{"compound": "adsorbate-free Ru(0001)", "system": "band of the skeletal bend at C bonded to O and W (mixed with the skeletal bend at W bonded to five C and four Ru; the higher in wavenumber of 2 such; 5 modes per cell) at the reacting site after the step W(CO)6 → W(CO)5* + CO*, 1.0 nm² cell", "method": "rev-vdW-DF2", "remark": "not checked against measurements; the product may have lower forms", "infrared intensity (per cell, field normal to the surface) [km/mol]": 21}
{"compound": "a single Ru adatom at an A step (with a square microfacet) of Au(111)", "method": "transition-state theory on PBEsol with r²SCAN+rVV10's prefactor", "remark": "the same calculation in r2SCAN+rVV10 missed its lab check on barriers; the adatom is metastable, as it's lower once it enters or rearranges the surface; the prefactor is assumed, and may be tenfold off; only a scale, as the barrier is under 3 kT", "rate per path of descending the step by exchange (25 °C) [s⁻¹]": 2e+12, "rate per path of descending the step by exchange (100 °C) [s⁻¹]": 2.1e+12, "rate per path of descending the step by exchange (250 °C) [s⁻¹]": 2.1e+12, "rate per path of descending the step by exchange (400 °C) [s⁻¹]": 2.2e+12}
{"compound": "α-quartz SiO2(10-10) bearing 7.6 vicinal Si-OH per nm²", "system": "O atom (bonded to O and Si of the surface) of adsorbed atomic O, coverage 0.76 per nm²", "method": "r²SCAN on r²SCAN+rVV10 geometries", "remark": "at best metastable, as a reacted form is lower; a bond of the surface opens; less sure, as electrons probably drifted into a level that the hole pulls down", "Bader charge of O (with the core hole, counting its charge) [e]": -0.47, "adsorbate's gain of Bader electrons with the core hole (which overstates the charge transfer)": 0.64}
{"compound": "monoclinic O2Zr", "system": "Cr_Zr, charge 0, spin 1, about C1 symmetry, nucleus: O with 1 Cr at 2.02 Å and 3 Zr at 2.19 to 2.30 Å, 2.02 Å from the atom with the most spin", "method": "HSE06", "net p spin on the atom (in its PAW sphere) [electrons]": -0.021}